Calculated properties

Q: What does r²SCAN give for Ta9Nb2 in C2/m, #12?
A: The elastic constant (C11) is 284 GPa, the elastic constant (C12) is 152 GPa, the elastic constant (C13) is 155 GPa, the elastic constant (C22) is 280 GPa, the elastic constant (C23) is 161 GPa and the elastic constant (C33) is 279 GPa.

Task: estimate the r²SCAN result for CaAgGa2Al in I-4m2, #119.
Answer: reflectance (450 nm) 55 %, reflectance (550 nm) 51 %, reflectance (633 nm) 50 % and reflectance (650 nm) 49 %

Task: estimate the r2SCAN+U result for CoSeO4·H2O in C2/c.
Answer: bulk modulus 54 GPa

Q: What does r2SCAN+U give for MnV3(PO4)4 in Pm, #6?
A: The magnetisation is 0.42 T.

Q: What does r2SCAN shifted to the HSE06 gap give for Ca8P5Cl in I-4, #82?
A: The calculated onset above band gap is 0.19 eV, the onset of direct absorption at 10 per μm is 2.78 eV, the direct absorption at 589 nm is 0.00 per μm and the efficiency of an ideal solar cell 0.5 μm thick by direct absorption is 11.1 %.

Task: estimate the r2SCAN+rVV10 result for K4Ac3PuS8 in R-3m, #166.
Answer: mean Bader basin volume (K) 21.7 Å³, mean Bader basin volume (Ac) 25.0 Å³, mean Bader basin volume (Pu) 21.6 Å³ and mean Bader basin volume (S) 36.6 Å³

Task: estimate the r²SCAN result for Hf3Ti2Zn in Cmmm, #65.
Answer: volume 19.2 Å³ per atom

Q: What does r2SCAN+rVV10 give for Y2FeB in R3m, #160?
A: The elastic constant (C11) is 109 GPa, the elastic constant (C12) is 64.5 GPa, the elastic constant (C13) is 22.3 GPa, the elastic constant (C33) is 109 GPa, the elastic constant (C44) is 13.9 GPa and the elastic constant (C14) is 6.1 GPa.

Task: estimate the r2SCAN+rVV10 result for SrAgBi in Pnma, #62.
Answer: permittivity at 633 nm (ε1) 21 and permittivity at 633 nm (ε2) 15

Task: estimate the r2SCAN+rVV10 result for Na3BaAs2 in Immm.
Answer: electrons per atom (filled shells, Ba 5p) 6.0, band centre from the valence band top (filled shells, Ba 5p) -13.46 eV, electrons per atom (filled shells, As 4s) 1.8, band centre from the valence band top (filled shells, As 4s) -9.31 eV, electrons per atom (filled shells, As 4p) 4.6 and band centre from the valence band top (filled shells, As 4p) -1.29 eV

Q: What does r²SCAN give for ordered Cs0.5Li0.5GdO2 in Cmcm, #63?
A: The bulk modulus is 93 GPa.

Q: What does r²SCAN give for SrCu2O3 in Cmmm, #65?
A: The gap slope with pressure is 1.8 meV/GPa, the calculated gap slope with log volume is -0.16 eV, the calculated least direct gap slope with log volume is -0.39 eV, the log moment slope with log volume is 0.08 and the hydrostatic bulk modulus is 89.6 GPa.

Q: What does r2SCAN+rVV10 give for SnH6C2OSF2 in P-1, #2?
A: The field gradient Vzz (S) is -20.9 ×10²¹ V/m², the field gradient's asymmetry (S) is 0.45, the quadrupole coupling size (S) is 35.0 MHz and the highest NQR line (S) is 18.1 MHz.

Q: What does r²SCAN give for CoNi14Ga in Amm2, #38?
A: The quadrupole coupling size (Ga) is 1.92 MHz and the highest NQR line (Ga) is 0.962 MHz.

Q: What does r²SCAN give for Tl2PaTaO8 in Cmmm?
A: The electrons per atom (filled shells, Tl 6s) is 0.7, the band centre from the valence band top (filled shells, Tl 6s) is -5.39 eV, the electrons per atom (filled shells, Tl 6p) is 0.7, the band centre from the valence band top (filled shells, Tl 6p) is -3.18 eV, the electrons per atom (filled shells, Pa 6d) is 1.5 and the band centre from the valence band top (filled shells, Pa 6d) is -3.24 eV.

Task: estimate the r²SCAN result for VPt4Zn3 in P4/mmm, #123.
Answer: volume 14.2 Å³ per atom